Computed values

compound, case, method, remark, d_min(Hf–O) [angstrom], max. Hf-O bond distance [angstrom], r(Hf_surf–F_ads) [angstrom]
"hydroxylated monoclinic HfO2(-111), with 2.3 terminal OH and 2.3 bridging OH per nm²", "surface Hf atom (bonded to 6 O, and to F of the adsorbate; 1.5 Å below the adsorbate-free surface's top heavy atom) beside reacted SF4 (split into F3S (on O) and F (on Hf)), coverage 0.76 per nm²", r2SCAN+rVV10, other products may be lower, 2.08, 2.31, 1.97